DFT results

We ran DFT-PBE on a neutral Al vacancy (next to 3 As and 1 Sb) in In3Al2As3Sb2 (Cm) (30-atom cell) (remark: doubtful: the moment doesn't fit the electron count, so bands are partly filled on this k-mesh) and found that its calculated energy separation between the highest filled and lowest empty states is 0.000 eV.
When the point defect P_In^× (site 3 of 5) in ordered InP0.2As0.8 (Cm) (30 atoms per supercell) is calculated with DFT-HSE06, the calculated energy separation between the highest filled and lowest empty states is 0.060 eV, the total magnetization of the cell is 0.000 Bohr magnetons and the largest on-site spin moment is 0.000 Bohr magnetons.